At the PET-OMat-S+D3(BJ) (machine-learned potential) level, rhombohedral Sr₂SCl₂ (R3̄m, rhombohedral) shows a Voigt–Reuss–Hill shear modulus of 13.20 GPa, a Young's modulus (Voigt–Reuss–Hill average) of 33.41 GPa, a stiffness matrix element C11 of 59.34 GPa, a stiffness matrix element C12 of 17.38 GPa, a stiffness matrix element C13 of 14.22 GPa and a stiffness matrix element C33 of 24.62 GPa.
At the PET-OMat-S (machine-learned potential) level, SrCaCdAsSb (Cmc21) shows a Voigt–Reuss–Hill shear modulus of 21.57 GPa, a Young's modulus (Voigt–Reuss–Hill average) of 53.96 GPa, a maximum zone-centre vibrational frequency of the computational cell of 206.1 cm-1, a Poisson's ratio from the Hill-averaged bulk and shear moduli of 0.251, a polycrystalline longitudinal sound velocity of 3.660 km s⁻¹ and a polycrystalline transverse sound velocity of 2.111 km s⁻¹.
At the EAM (force field) level, tetragonal Ta₄Au (I4/m, tetragonal) (remark: doubtful: it relaxed to a cell whose proportions differ from the given one's by over 8%) shows a Voigt–Reuss–Hill shear modulus of 56.49 GPa, a Young's modulus (Voigt–Reuss–Hill average) of 152.2 GPa, a stiffness matrix element C11 of 241.8 GPa, a stiffness matrix element C12 of 120.3 GPa, a stiffness matrix element C13 of 138.9 GPa and a stiffness matrix element C33 of 212.4 GPa.
According to MACE-MPA-0 (machine-learned potential), orthorhombic TaNb₂Mn (Immm, orthorhombic) has a Voigt–Reuss–Hill shear modulus of 69.59 GPa, a Young's modulus (Voigt–Reuss–Hill average) of 188.3 GPa, a Poisson's ratio from the Hill-averaged bulk and shear moduli of 0.353, a polycrystalline longitudinal sound velocity of 5.336 km s⁻¹, a polycrystalline transverse sound velocity of 2.545 km s⁻¹ and a Debye characteristic temperature from elastic data of 336.2 K.